Computed values

The reaction Ru(tmm)(CO)3 → Ru(tmm)(CO)2* + CO (Ru(tmm)(CO)3 = tricarbonyl(trimethylenemethane)ruthenium) at a full inhibitor layer of aniline (bound by aniline → C6H6N* + H*; 1.4 per nm²), less one molecule per cell, on amorphous SiO2 after drying, with exposed, strained Si and a free OH coverage of 1.4 per nm² (slab cell with a surface area of 1.45 nm²) was studied in r2SCAN+rVV10 (remark: not checked against measurements; one patch of a glass that a learned potential made; the slab has a lower form), where its reaction energy (from the separated reactants to the adsorbed products) equals 0.46 eV and its reaction energy (from the separated reactants to the separated products) equals 0.63 eV.

the reaction Mo((CH3)3CN)2(N(CH3)2)2* → Mo(CH3C(CH2)(CH3)N)((CH3)3CN)(N(CH3)2)2* + H* on Mo(110) precovered with 9.1 H per nm² (lateral cell area: 1.75 nm²) was studied in harmonic transition-state theory on r2SCAN+rVV10//rev-vdW-DF2 (remark: the same calculation in rev-vdW-DF2 missed its lab check on clean surfaces' barriers; may be too fast, as any rise to the separated fragments isn't counted), where its log10 of the forward rate constant in s⁻¹ (200 °C) equals 3.3, its log10 of the forward rate constant in s⁻¹ (300 °C) equals 4.9, its log10 of the forward rate constant in s⁻¹ (400 °C) equals 6.1 and its log10 of the reaction probability per collision from the gas (300 °C, if the layer doesn't block it) equals 0.0.